{"formula": "Be3ZnO3Se", "sg": "#6", "case": "[100] axis strained uniaxially by -0.75%", "xc": "PBEsol", "me* [m₀]": 0.37}
{"formula": "Pt2NiAg2Cu7", "sg": "Pmmm", "case": "at 8 GPa", "xc": "MACE-MPA-0 (machine-learned potential)", "volume per atom [Å^3/atom]": 12.9}
{"formula": "Ru2NiCu2", "sg": "#71", "case": "fixed Co2NiCu2 cell", "xc": "PBEsol", "electronic DOS in a window of about ±0.2 eV centered on the Fermi energy [states/eV per atom]": 0.654}
{"formula": "TcO3", "sg": "#221", "xc": "PBE", "mass density [g/cm³]": 4.583, "a-axis lattice constant [Å]": 3.753, "⟨dNN⟩ (Tc site, 6-fold coordination) [Å]": 1.877}
{"formula": "ZnCl2", "sg": "P42/nmc", "xc": "LDA", "single-crystal elastic constant C33 [GPa]": 44.03, "single-crystal elastic constant C44 [GPa]": 15.86, "Poisson's ratio νH in the Hill approximation": 0.355}
{"formula": "Ba3HfTi2O9", "sg": "#65", "case": "uniaxial [100] strain of +2%, laterally clamped", "xc": "PBE", "computed min. direct gap [eV]": 2.119}
{"formula": "Cd2SeTe", "sg": "#156", "xc": "r2SCAN", "formation energy [eV per atom]": -0.64}
{"formula": "Fe6As2P", "sg": "#44", "xc": "PBE", "a-axis lattice constant [Å]": 6.590, "b-axis lattice constant [Å]": 10.45, "cell parameter along the c axis [Å]": 6.235}